Simulation summary

We ran r2SCAN on GeSi4C4Sn in I-4 and found that its heat of formation is 0.1 eV atom⁻¹.